According to r²SCAN+D3(BJ)-ATM, C10H4Cl2N4Se4 [P21/c] (on the lattice of C10H4Cl2N4S4) has a calculated band gap E_g of 1.23 eV.